Calculated properties

LAK ΔSCF on r2SCAN geometries gives a-Ga-Zn-O (cation ratio Ga:Zn = 1:1) (pristine, quenched model 3) (remark: such values missed their lab check; a learned potential made the glass) a shift in mean XPS binding energy difference (O 1s − Ga 2p), referenced to crystalline β-phase Ga$_{2}$O$_{3}$ of -0.01 eV and a change in the mean O 1s − Zn 2p binding energy difference relative to crystalline ZnO of 0.06 eV.